HSE06 hybrid DFT run on Ni4Zn (space group I4/m), (101) surface, thickness t = 8.9 Å (remark: doubtful) finished: work function = 3.91 eV
r2SCAN meta-GGA run on ordered Hf2In0.5Ga0.5N (space group P-6m2), O_N center, 1/8 substitution (remark: doubtful) finished: ΔE_sub = -0.67 eV
LAK run on TiMoSeTe3 (space group P3m1) finished: N(E) within ~0.4 eV of EF = 0.326 states/eV per atom
r2SCAN+rVV10 run on Cu6Zn5Ge (space group P2/m), Co_Cu center (next to 4 Cu, 2 Ge and 6 Zn), 1/12 substitution (remark: doubtful: the cells may differ in a second way, such as a distortion that only some of them made, so their differences needn't come from the stated change) finished: N(E) within ~0.4 eV of EF = 0.268 states/eV per atom